r²SCAN gives Pt3Ti3Sc2Y [#38] a mean distance from Y to its 15 nearest neighbours of 3.238 Å.